Ni3Sn2Sb in Cmcm, (110) surface, 11.8 Å film
functional: DFT-r2SCAN
density of states within about 0.2 eV of the Fermi energy: 0.548 states/eV per atom

Y5Bi4Te in I4/m
functional: DFT-r2SCAN
density of states within about 0.2 eV of the Fermi energy: 0.215 states/eV per atom

MoW$_2$Ta(110) surface in F-43m, thickness t = 11.2 Å
functional: HLE17
density of states within about 0.2 eV of the Fermi energy: 0.716 states/eV per atom

BiAu$_4$Pd$_4$, thin film exposing the (100) face, thickness ≈ 9 Å, indices referred to the ordered cell, Li substituted for the outermost Au
functional: DFT-PBEsol
density of states within about 0.2 eV of the Fermi energy: 0.487 states/eV per atom